[r2SCAN meta-GGA] orthorhombic BaSi2 (space group Pnma): Debye-averaged speed of sound = 2.64 km s⁻¹, highest acoustic velocity v_max over all propagation directions = 4.27 km s⁻¹, min. single-crystal sound speed (all directions) = 2.07 km s⁻¹, acoustic impedance Z (polycrystal) = 14.9 MRayl, κ_min (Cahill, 300 K) = 0.49 W/mK
[r2SCAN meta-GGA] Mg₄TeSe₂S (114) surface (space group P-4m2, no. 115): E_surf = 0.49 J/m^2
[phonons at Γ and the response to a field (r²SCAN+rVV10)] Ba₂GeP₂ (space group P2₁/c, no. 14): zero-frequency dielectric constant ε(0) given to AMSET = 16.8, ħω_po = 24 meV
[r2SCAN meta-GGA] GaTaRh₂ (110) surface (space group Fm-3m, no. 225): E_vac − EF = 4.64 eV